DFT results

| crystal | space group | system | method | remark | result |
|---|---|---|---|---|---|
| (110) chalcopyrite CuGaS2 surface | - | 9.5 Å film | DFT-PBE | - | avg. NN distance r_NN 2.279 Å; film thickness (nucleus to nucleus) 8.308 Å; separation of the closest pair of atoms 2.218 Å |
| Bi1 Sb1 Te3 | P2/m | 2D form, 2 layers | PBE+D3(BJ) | - | avg. NN distance r_NN 3.044 Å; thickness d from the bottommost to the topmost atom 17.61 Å; average interlayer spacing 10.10 Å |
| (11-20) Be1 S2 Se1 Zn2 surface | P3m1 | 7.5 Å film | DFT-r2SCAN | - | avg. NN distance r_NN 2.198 Å; film thickness (nucleus to nucleus) 6.376 Å; separation of the closest pair of atoms 2.057 Å |
| (110) L10 NiFe surface | - | 8.7 Å film | DFT-PBEsol | - | avg. NN distance r_NN 2.439 Å; film thickness (nucleus to nucleus) 6.966 Å; separation of the closest pair of atoms 2.421 Å |
| (11-20) Br1 P1 Sb1 Tl1 surface | R3m | 6.0 Å film | DFT-PBEsol | - | avg. NN distance r_NN 2.698 Å; film thickness (nucleus to nucleus) 4.884 Å; separation of the closest pair of atoms 2.530 Å |
| Pt2 S6 Sn1 | C2/m | 2D form, 1 layer | r²SCAN+D3(BJ) | - | avg. NN distance r_NN 2.404 Å; thickness d from the bottommost to the topmost atom 2.822 Å; unit-cell parameter a 3.571 Å; b lattice parameter 18.46 Å |
| (010) Ni3 Pd1 surface | P2_1/m | 7.2 Å film | DFT-PBEsol | - | avg. NN distance r_NN 2.412 Å; film thickness (nucleus to nucleus) 5.559 Å; separation of the closest pair of atoms 2.371 Å |
| (100) Bi1 Ga1 Ni2 surface | Pmn2_1 | 4.0 Å film | DFT-PBE | - | avg. NN distance r_NN 2.471 Å; film thickness (nucleus to nucleus) 2.288 Å; separation of the closest pair of atoms 2.388 Å |
| LaFe2Si2 | I4/mmm | (100) surface, 8.1 Å film | DFT-PBE | doubtful | avg. NN distance r_NN 2.409 Å; film thickness (nucleus to nucleus) 6.231 Å; separation of the closest pair of atoms 2.235 Å |
| (11-20) C1 N1 Nb2 surface | P3m1 | 4.9 Å film | DFT-PBEsol | - | avg. NN distance r_NN 1.991 Å; film thickness (nucleus to nucleus) 3.453 Å; separation of the closest pair of atoms 1.976 Å |
| (100) Ge1 Hf1 O4 surface | Cmmm | 12.9 Å film | DFT (LDA) | - | avg. NN distance r_NN 1.891 Å; film thickness (nucleus to nucleus) 12.51 Å; separation of the closest pair of atoms 1.776 Å |
| (001) orthorhombic NiGe surface | Pnma | 8.6 Å film | DFT-PBEsol | - | avg. NN distance r_NN 2.331 Å; film thickness (nucleus to nucleus) 7.487 Å; separation of the closest pair of atoms 2.320 Å |
| (100) Ti1 W1 surface | P2_1/m | 8.2 Å film | DFT-PBE | - | avg. NN distance r_NN 2.644 Å; film thickness (nucleus to nucleus) 7.254 Å; separation of the closest pair of atoms 2.588 Å |
| (100) rutile-type CoF2 surface | - | 6.9 Å film | DFT-PBEsol | - | avg. NN distance r_NN 1.957 Å; film thickness (nucleus to nucleus) 6.596 Å; separation of the closest pair of atoms 1.939 Å |
| (100) ε-Ti2N surface | P4_2/mnm | 5.0 Å film | DFT-PBE | - | avg. NN distance r_NN 2.020 Å; film thickness (nucleus to nucleus) 3.743 Å; separation of the closest pair of atoms 1.977 Å |
| (010) ordered Sb2Se1.5Te1.5 surface | C2/m | 6.2 Å film | DFT-PBE | - | avg. NN distance r_NN 2.750 Å; film thickness (nucleus to nucleus) 4.373 Å; separation of the closest pair of atoms 2.584 Å |
| TiIrO4 | Cmmm | (100) surface, 6.4 Å film | DFT-PBEsol | - | avg. NN distance r_NN 1.891 Å; film thickness (nucleus to nucleus) 5.690 Å; separation of the closest pair of atoms 1.843 Å |
| (100) Nb1 O4 Ti1 surface | I-4m2 | 5.9 Å film | DFT-PBEsol | - | avg. NN distance r_NN 1.900 Å; film thickness (nucleus to nucleus) 4.542 Å; separation of the closest pair of atoms 1.797 Å |
| Bi2 Se1 Te2 | R3m | 2D form, 2 layers | rev-vdW-DF2 | - | avg. NN distance r_NN 3.039 Å; thickness d from the bottommost to the topmost atom 17.47 Å; average interlayer spacing 10.04 Å |
| (100) C1 Cs1 N1 S1 surface | Pnma | 4.0 Å film | DFT-PBEsol | - | avg. NN distance r_NN 1.757 Å; film thickness (nucleus to nucleus) 3.774 Å; separation of the closest pair of atoms 1.191 Å |
| NbWMo | P3m1 | (11-20) surface, 6.7 Å film | DFT-PBEsol | - | avg. NN distance r_NN 2.681 Å; film thickness (nucleus to nucleus) 4.544 Å; separation of the closest pair of atoms 2.651 Å |
| (010) Hf1 Li2 O3 surface | C2/c | 8.9 Å film | DFT-PBEsol | - | avg. NN distance r_NN 1.942 Å; film thickness (nucleus to nucleus) 7.787 Å; separation of the closest pair of atoms 1.910 Å |
| CuZnS2 | P3m1 | (11-20) surface, 7.3 Å film | DFT-PBEsol | - | avg. NN distance r_NN 2.215 Å; film thickness (nucleus to nucleus) 6.035 Å; separation of the closest pair of atoms 2.162 Å |
| (11-20) Ge1 Ni2 Ru2 Si1 surface | P3m1 | 4.1 Å film | DFT-PBE | - | avg. NN distance r_NN 2.425 Å; film thickness (nucleus to nucleus) 2.489 Å; separation of the closest pair of atoms 2.325 Å |
| KCaCO3F | - | (11-20) film, about 8 Å thick, with Se for the outermost O | DFT-PBEsol | - | avg. NN distance r_NN 1.818 Å; thickness d from the bottommost to the topmost atom 8.568 Å; minimum distance d_min from a substitution site to any atom in the rest of the slab 1.874 Å |
| (11-20) Ge1 N2 Zn1 surface | R3m | 9.5 Å film | DFT-PBEsol | - | avg. NN distance r_NN 1.847 Å; film thickness (nucleus to nucleus) 8.574 Å; separation of the closest pair of atoms 1.744 Å |
| (010) Al6 Co1 Ni3 Ru2 surface | Cmmm | 6.2 Å film | DFT-PBE | - | avg. NN distance r_NN 2.483 Å; film thickness (nucleus to nucleus) 4.239 Å; separation of the closest pair of atoms 2.417 Å |
| (11-20) Lu surface | P6_3/mmc | 5.3 Å film | DFT-PBE | - | avg. NN distance r_NN 3.288 Å; film thickness (nucleus to nucleus) 3.330 Å; separation of the closest pair of atoms 3.288 Å |
| (11-20) Li1 Na2 O4 Sb1 surface | P-6m2 | 3.6 Å film | DFT-PBEsol | - | avg. NN distance r_NN 1.990 Å; film thickness (nucleus to nucleus) 3.320 Å; separation of the closest pair of atoms 1.847 Å |
| (10-10) hexagonal YPdAl surface | P-62m | 6.2 Å film | DFT-PBE | - | avg. NN distance r_NN 2.711 Å; film thickness (nucleus to nucleus) 4.825 Å; separation of the closest pair of atoms 2.622 Å |
| (100) ordered Sn0.5Si0.5O2 surface | P-42_1m | 6.8 Å film | DFT-PBE | - | avg. NN distance r_NN 1.750 Å; film thickness (nucleus to nucleus) 6.538 Å; separation of the closest pair of atoms 1.648 Å |
| (11-20) Hg1 Mg2 Te5 Zn2 surface | R3m | 6.8 Å film | DFT-PBE | - | avg. NN distance r_NN 2.710 Å; film thickness (nucleus to nucleus) 5.205 Å; separation of the closest pair of atoms 2.614 Å |